Computed values

HSE06 gives GeIn4S2Sn in I-4, #82 a me* of 0.04 m_0. LDA predicts that S3Sc2SeZn in Cm, #8 has a computed direct gap Eg,dir of 2.115 eV.